DFT results

A (100)-oriented film of Al3 Li1 (approx. thickness 10 Å, In instead of the outermost Al) was studied in PW91, where its work function equals 4.09 eV.

Within PBE, Ge4 Mn1 Ta1 (100) in C2/m, no. 12 (16.3 Å thick film) is found to have a work function of 4.57 eV.

Within WC, Si1 Ta2 (101) in I4/mcm, no. 140 (9.8 Å thick film) is found to have a work function of 4.07 eV.

Within LDA, the (110) surface of VN in F-43m (7.7 Å film) is found to have a work function of 4.81 eV. Experimentally, VN (Fm-3m) has a work function of 3.56 eV.